Calculated properties

When a neutral Pd-site vacancy (V_Pd) (4-fold site) in Y-Ir-Pd-Ga compound Y2IrPd3Ga4 (space group #115) (30-atom cell, chemical potentials of the pure elements) is calculated with MACE-MPA-0 (machine-learned potential), the formation energy E_f is 1.12 eV.
When a neutral H-site vacancy (V_H) (site 1 of 2) in CaH4SeO6 (space group #15) (24-atom cell, chemical potentials of the pure elements) is calculated with HSE, the formation energy E_f is 3.28 eV.
We ran r²SCAN-L on a neutral Mo-site vacancy (V_Mo) (12-fold site) in W-Mo compound WMo (space group #146) (32-atom supercell, Mo-rich conditions) (remark: doubtful: it includes the strain energy of another functional's geometry) and found that its formation energy E_f is 3.40 eV.
When a neutral interstitial N atom (N_i) in Ru-Co-Ni-Al compound RuCo2NiAl4 (space group #123) (32-atom cell, chemical potentials of the pure elements) is calculated with PET-OMat-S (machine-learned potential), the formation energy E_f is 1.37 eV.
When a neutral Ba-on-In antisite in Ba9In4N (space group P-1) (28-atom cell, from the pure elements) is calculated with r²SCAN+SOC (remark: doubtful: it includes the strain energy of another functional's geometry), the formation energy E_f is 1.30 eV.
When a neutral Pt-on-Ir antisite (Pt_Ir) in Zr-Ir-Pt compound ZrIr2Pt (space group #123) (32-atom cell, chemical potentials of the pure elements) is calculated with PET-OMAD-S (machine-learned potential), the formation energy E_f is -0.46 eV.
When a neutral S interstitial in HfSSe (space group P3m1) (45-atom cell, from the pure elements) is calculated with r²SCAN+D3(BJ), the formation energy E_f is 1.11 eV.
When a neutral Ir-site vacancy (V_Ir) in IrBiO4 (iridium bismuth oxide) (space group #2) (36-atom cell, chemical potentials of the pure elements) is calculated with HSE (remark: doubtful: it includes the strain energy of another functional's geometry), the formation energy E_f is 6.32 eV.
When a neutral Sn-site vacancy (V_Sn) in Si4Ge3Sn (space group #25) (32-atom cell, chemical potentials of the pure elements) is calculated with r²SCAN, the formation energy E_f is 3.07 eV.
When neutral interstitial Ca (Ca_i) in Ca-Pt-Ag-Ga compound Ca2Pt4AgGa3 (space group #115) (40-atom cell, chemical potentials of the pure elements) is calculated with r²SCAN+SOC (remark: doubtful: it includes the strain energy of another functional's geometry), the formation energy E_f is 1.31 eV.
When a neutral Se-on-S antisite (Se_S) (site 2 of 2) in TiSn3S2Se6 (space group #156) (36-atom cell, chemical potentials of the pure elements) is calculated with MACE-MPA-0+D3(BJ) (machine-learned potential), the formation energy E_f is 0.22 eV.
When a neutral S-site vacancy (V_S) (site 3 of 5) in Ga8Se3S5 (space group #156) (48-atom cell, chemical potentials of the pure elements) is calculated with DFT-LDA (remark: doubtful: it includes the strain energy of another functional's geometry), the formation energy E_f is 3.39 eV.
We ran DFT-LDA on a neutral La vacancy (next to 4 Br and 2 Cl) in La4Br5Cl (space group C2/m) (30-atom cell, from the pure elements) (remark: doubtful: it includes the strain energy of another functional's geometry) and found that its formation energy E_f is 0.48 eV.
When a neutral Se-on-Br antisite (Se_Br) in AuSe6Br2 (space group #2) (27-atom cell, chemical potentials of the pure elements) is calculated with DFT-LDA (remark: doubtful: it includes the strain energy of another functional's geometry), the formation energy E_f is 1.25 eV.
When a neutral Ge-on-Pt antisite (Ge_Pt) in Ca2PtGe2 (calcium platinum germanide) (space group #12) (30-atom cell, chemical potentials of the pure elements) is calculated with DFT-LDA (remark: doubtful: it includes the strain energy of another functional's geometry), the formation energy E_f is 1.26 eV.
We ran TM on a neutral Mg-site vacancy (V_Mg) (site 3 of 4) in Mg7CuO8 (magnesium copper oxide) (space group #123) (32-atom cell, chemical potentials of the pure elements) (remark: doubtful: it includes the strain energy of another functional's geometry) and found that its formation energy E_f is 7.02 eV.
When a neutral Se vacancy (site 3 of 4) in Pb5Sn2Se7 (space group Immm) (28-atom cell, from the pure elements) is calculated with GGA-PBEsol, the formation energy E_f is 2.21 eV.
We ran HSE on a neutral Li interstitial in NiAl2O4 (space group Imma) (28-atom cell, from the pure elements) (remark: doubtful: it includes the strain energy of another functional's geometry) and found that its formation energy E_f is 2.02 eV.
We ran DFT-LDA on a neutral O interstitial in Ga7P3AsSb3 (space group Cm) (42-atom cell, from the pure elements) (remark: doubtful: it includes the strain energy of another functional's geometry) and found that its formation energy E_f is -2.44 eV.
We ran HSE on a neutral Pt-on-Sb antisite (Pt_Sb) (next to 2 Ni, 1 Pt and 1 Sb) in PtNiSb4 (platinum nickel antimonide) (space group #10) (24-atom cell, chemical potentials of the pure elements) (remark: doubtful: it includes the strain energy of another functional's geometry) and found that its formation energy E_f is 1.24 eV.
We ran GGA-PBEsol on a neutral Sb-on-Ga antisite (Sb_Ga) (site 2 of 4) in InGa4AlSb6 (indium gallium aluminum antimonide) (space group #6) (24-atom cell, chemical potentials of the pure elements) (remark: doubtful) and found that its formation energy E_f is 1.46 eV.
When a neutral Ni-on-Al antisite (Ni_Al) in Y3PdNiCuAl3 (space group #143) (27-atom cell, chemical potentials of the pure elements) is calculated with GGA-PBEsol, the formation energy E_f is 0.94 eV.
When a neutral P-site vacancy (V_P) in CsNa2P (cesium sodium phosphide) (space group #59) (32-atom cell, chemical potentials of the pure elements) is calculated with BEEF-vdW, the formation energy E_f is 2.43 eV.
When a neutral Ta-site vacancy (V_Ta) (next to 8 W) in Ta-W-Mo compound Ta4W3Mo (space group #47) (32-atom cell, chemical potentials of the pure elements) is calculated with rev-vdW-DF2 (remark: doubtful: it includes the strain energy of another functional's geometry), the formation energy E_f is 5.01 eV.